According to DFT (PBEsol), the (0001) face of D019 Zr3Al (film 5.0 angstroms in thickness) has a density of states within about 0.2 eV of the Fermi level of 1.938 states/eV per atom.

At the DFT (PBE) level, the (11-20) surface of AuInSn [R-3m] (4.7 Å film) (remark: doubtful) shows a density of states within about 0.2 eV of the Fermi level of 0.489 states/eV per atom.

At the DFT (PBE) level, the (10-10) surface of HfZr2N3 [P-3m1] (5.5 Å film) shows a density of states within about 0.2 eV of the Fermi level of 0.483 states/eV per atom.

According to vdW-DF-C09, the (001) surface of rock-salt TiN [Fm-3m] (14.7 Å film) has a density of states within about 0.2 eV of the Fermi level of 0.436 states/eV per atom.

According to DFT (PBEsol), the (110) surface of WMoN [P2/m] (4.9 Å film) (remark: doubtful) has a density of states within about 0.2 eV of the Fermi level of 0.499 states/eV per atom.

According to r²SCAN+rVV10, Pt2InAs [Pmn2_1] has a density of states within about 0.2 eV of the Fermi level of 0.269 states/eV per atom.

According to DFT (r2SCAN), the (10-10) face of zirconium mononitride [P6_3/mmc] (film 11.0 angstroms in thickness) (remark: doubtful) has a density of states within about 0.2 eV of the Fermi level of 0.334 states/eV per atom.

At the DFT-LDA level, a film with its surfaces parallel to the (0001) planes of cobalt metal (t ≈ 12 Å, outermost Co atoms replaced with Rh) shows a density of states within about 0.2 eV of the Fermi level of 1.234 states/eV per atom, a spin polarisation near the Fermi level of -14.50 % and a largest spin moment on one atom of 1.736 μB.

At the DFT (PBEsol) level, the (11-20) face of Si3CGe2 [P3m1] (film 7.3 angstroms in thickness) shows a density of states within about 0.2 eV of the Fermi level of 0.231 states/eV per atom.

According to DFT-LDA, the (001) face of epsilon-dititanium nitride [P4_2/mnm] (film 6.0 angstroms in thickness) has a density of states within about 0.2 eV of the Fermi level of 1.096 states/eV per atom.

At the DFT (PBE) level, the (101) face of θ-Al2Cu [I4/mcm] (film 9.5 angstroms in thickness) shows a density of states within about 0.2 eV of the Fermi level of 0.403 states/eV per atom.

At the rev-vdW-DF2 level, a freestanding sheet of HfSeTe [P3m1] (3 monolayers) shows a density of states within about 0.2 eV of the Fermi level of 0.150 states/eV per atom.

According to RPBE, the (111) face of L12 LaPb3 (film 11.5 angstroms in thickness) (remark: doubtful) has a density of states within about 0.2 eV of the Fermi level of 0.798 states/eV per atom.

At the DFT (PBE) level, a film with its surfaces parallel to the (100) planes of iridium monosilicide (t ≈ 8 Å, outermost Si atoms replaced with Al) shows a density of states within about 0.2 eV of the Fermi level of 0.601 states/eV per atom.

At the revPBE level, CoNiGeSi [Pmc21] shows a density of states within about 0.2 eV of the Fermi level of 0.345 states/eV per atom.

According to DFT (PBE), CoAgCu [P21/m] has a density of states within about 0.2 eV of the Fermi level of 0.826 states/eV per atom, a spin polarisation near the Fermi level of -64.28 % and a largest spin moment on one atom of 1.719 μB.